Ga1 N1, B–Li complex ($\mathrm{B_{Ga}}$–$\mathrm{Li_{Ga}}$), charge -2, C1 symmetry, atom: the defect's B, with 4 N as neighbours by DFT-r2SCAN (remark: further local modes may be missing) => single-atom (Einstein) wavenumber (stiffest axis, with all other atoms held) 721 cm-1, single-atom (Einstein) wavenumber (middle axis, with all other atoms held) 582 cm-1, single-atom (Einstein) wavenumber (softest axis, with all other atoms held) 559 cm-1
cubic Sc$_2$O$_3$, Al–Zr complex ($\mathrm{Al_{Sc}}$–$\mathrm{Zr_{Sc}}$), charge 0, C1 symmetry, atom: the defect's Al, with 6 O as neighbours by RPBE at r2SCAN's lattice => single-atom (Einstein) wavenumber (stiffest axis, with all other atoms held) 416 cm-1
m-HfO$_2$, Al–S complex ($\mathrm{Al_{Hf}}$–$\mathrm{S_{O}}$), charge +3, at a 3-fold site of O, C1 symmetry, atom: the defect's S, with 2 O, 1 Al and 2 Hf as neighbours by DFT-r2SCAN => single-atom (Einstein) wavenumber (stiffest axis, with all other atoms held) 580 cm-1, single-atom (Einstein) wavenumber (middle axis, with all other atoms held) 512 cm-1, single-atom (Einstein) wavenumber (softest axis, with all other atoms held) 401 cm-1
O1 Zn1, Li-on-Zn substitution ($\mathrm{Li_{Zn}}$), charge -1, C3v symmetry, atom: the defect's Li, with 4 O as neighbours by DFT-r2SCAN => single-atom (Einstein) wavenumber (stiffest axis, with all other atoms held) 441 cm-1, single-atom (Einstein) wavenumber (middle axis, with all other atoms held) 437 cm-1, single-atom (Einstein) wavenumber (softest axis, with all other atoms held) 424 cm-1
4H-SiC, As–S complex ($\mathrm{As_{Si}}$–$\mathrm{S_{C}}$), 4H polytype, charge +1, C3v symmetry, atom: the defect's S, with 3 Si and 1 As as neighbours by PBEsol at r2SCAN's lattice => single-atom (Einstein) wavenumber (stiffest axis, with all other atoms held) 408 cm-1
zircon-type HfSiO$_4$, La–Si complex ($\mathrm{La_{Hf}}$–$\mathrm{Si_{Hf}}$), charge -2, C1 symmetry, atom: the defect's Si, with 3 O as neighbours by PBEsol at r2SCAN's lattice => single-atom (Einstein) wavenumber (stiffest axis, with all other atoms held) 448 cm-1
zinc-blende InP (F-43m), Be on In's site next to a vacancy of P, charge +2, C3v symmetry, atom: the defect's Be, with 3 P as neighbours by DFT-r2SCAN (remark: the defect has a further local mode, which wasn't calculated; further local modes may be missing) => single-atom (Einstein) wavenumber (stiffest axis, with all other atoms held) 519 cm-1, single-atom (Einstein) wavenumber (middle axis, with all other atoms held) 519 cm-1, single-atom (Einstein) wavenumber (softest axis, with all other atoms held) 327 cm-1
h-BN (P6$_3$/mmc), O–vacancy complex ($\mathrm{O_{N}}$–$\mathrm{V_{B}}$), at the measured lattice, charge 0, C2v symmetry, atom: the defect's O, with 2 B as neighbours by DFT-PBEsol => single-atom (Einstein) wavenumber (stiffest axis, with all other atoms held) 922 cm-1
Se1 Zn1, Al–Li complex ($\mathrm{Al_{Zn}}$–$\mathrm{Li_{Zn}}$), charge 0, Cs symmetry, atom: the defect's Li, with 4 Se as neighbours by DFT-r2SCAN => single-atom (Einstein) wavenumber (stiffest axis, with all other atoms held) 383 cm-1, single-atom (Einstein) wavenumber (middle axis, with all other atoms held) 380 cm-1, single-atom (Einstein) wavenumber (softest axis, with all other atoms held) 351 cm-1
Al1 N1, P-on-Al substitution ($\mathrm{P_{Al}}$), charge 0, C3v symmetry, atom: the defect's P, with 3 N as neighbours by PBEsol at r2SCAN's lattice => single-atom (Einstein) wavenumber (stiffest axis, with all other atoms held) 457 cm-1
α-quartz SiO$_2$ (P3$_2$21), Ga–S complex ($\mathrm{Ga_{Si}}$–$\mathrm{S_{O}}$), charge +1, C1 symmetry, atom: the defect's S, with 1 O, 1 Si and 1 Ga as neighbours by DFT-r2SCAN => single-atom (Einstein) wavenumber (stiffest axis, with all other atoms held) 483 cm-1, single-atom (Einstein) wavenumber (middle axis, with all other atoms held) 353 cm-1, single-atom (Einstein) wavenumber (softest axis, with all other atoms held) 303 cm-1
corundum (Al$_2$O$_3$), C–N complex ($\mathrm{C_{O}}$–$\mathrm{N_{O}}$), charge 0, C1 symmetry, atom: the defect's N, with 1 C and 3 Al as neighbours by DFT-r2SCAN => single-atom (Einstein) wavenumber (stiffest axis, with all other atoms held) 755 cm-1, single-atom (Einstein) wavenumber (middle axis, with all other atoms held) 675 cm-1, single-atom (Einstein) wavenumber (softest axis, with all other atoms held) 540 cm-1